DFT results

A two-dimensional (2D) nanosheet of Ti2Te3S was studied in PBEsol, where its workfunction equals 5.04 eV.
A two-dimensional (2D) nanosheet of WReS3Se was studied in PBE (remark: doubtful), where its workfunction equals 4.38 eV.
Within LDA, a two-dimensional (2D) nanosheet of MnFeSSe (uniaxial ΔL/L_0 = -1.2% along the in-plane direction orthogonal to a shortest lattice vector) (remark: doubtful) is found to have a workfunction of 4.66 eV.
Within PW91, a two-dimensional (2D) nanosheet of TaS2 is found to have a workfunction of 5.99 eV.